DFT results

* amorphous Si3N4 with areal densities of 4.3 × 10¹⁴ NH2/cm² and 4.3 × 10¹⁴ NH/cm², surface N atom (bonded to 3 Si; 3.7 Å below the adsorbate-free surface's top heavy atom) beside intact adsorbed Ti(NMe2)4, θ = 0.86 nm⁻²: r²SCAN+rVV10 (remark: one small patch, and a learned potential made the glass; the surface is metastable, as it has a lower form; partly dissociated, with a bond stretched by over 18%; a bond of the surface opens) min. N-Si bond distance 1.73 Å, length of the longest nitrogen–silicon bond 1.81 Å
* clean TiN(100), N atom (in H9NSi3; bonded to 3 Si, and to Ti of the surface) of reacted trisilylamine (rearranged), θ = 0.86 nm⁻²: r²SCAN+rVV10 (remark: other products may be lower) min. N-Si bond distance 1.73 Å, length of the longest nitrogen–silicon bond 1.96 Å, d(N–Ti_surf) 2.21 Å, perpendicular height above the outermost heavy atom of the adsorbate-free substrate 2.0 Å
* bare Ge(100), with buckled dimers (p(2×2)), N atom (in H8NSi3; bonded to 3 Si) of reacted trisilylamine (split into H8NSi3 (on Ge) and H (on Ge)), coverage 0.78 per nm²: r²SCAN+rVV10 (remark: other products may be lower) min. N-Si bond distance 1.72 Å, length of the longest nitrogen–silicon bond 1.76 Å, perpendicular height above the outermost heavy atom of the adsorbate-free substrate 1.8 Å
* bare NiSi(010), in the setting Pnma, whose b is the shortest axis, N atom (bonded to 2 Si and 2 Ni of the surface) of reacted NF3 (split into N (on Ni and Si) and 3 × F (on Si)), coverage 0.89 per nm²: r²SCAN+rVV10 (remark: the thin slab distorts; the surface is metastable, as it has a lower form; other products may be lower) shortest adsorbate–surface N–Si distance 1.76 Å, longest N–Si(surf) bond length 1.79 Å, shortest adsorbate–surface N–Ni distance 1.89 Å, longest N–Ni(surf) bond length 1.95 Å, perpendicular height above the outermost heavy atom of the adsorbate-free substrate 0.1 Å
* clean a-InGaZnO4 slab, N atom (bonded to 3 Si, and to Zn of the surface) of intact adsorbed trisilylamine, θ = 0.86 nm⁻²: r²SCAN+rVV10 (remark: one small patch, and a learned potential made the glass; at best metastable, as a reacted form is lower) min. N-Si bond distance 1.74 Å, length of the longest nitrogen–silicon bond 1.99 Å, d(N–Zn_surf) 2.05 Å, perpendicular height above the outermost heavy atom of the adsorbate-free substrate 0.5 Å
* adsorbate-free cubic-phase TaN(100) with structural distortion, N atom (in H4NSi2; bonded to 2 Si, and to Ta of the surface) of reacted trisilylamine (split into SiH2 (on N and Ta), 3 × H (on Ta) and H4NSi2 (on N and Ta)), θ = 0.65 nm⁻²: r²SCAN+rVV10 (remark: the thin slab distorts; the surface is metastable, as it has a lower form; other products may be lower) min. N-Si bond distance 1.68 Å, length of the longest nitrogen–silicon bond 1.71 Å, d(N–Ta_surf) 2.13 Å, perpendicular height above the outermost heavy atom of the adsorbate-free substrate 1.5 Å
* O(2×1)/Mo(110) with threefold-hollow adsorption at θ_O = 0.5, N atom (bonded to 3 Si) of intact adsorbed trisilylamine, θ = 0.89 nm⁻²: r²SCAN+rVV10 (remark: at best metastable, as a reacted form is lower) min. N-Si bond distance 1.72 Å, length of the longest nitrogen–silicon bond 1.75 Å, perpendicular height above the outermost heavy atom of the adsorbate-free substrate 2.5 Å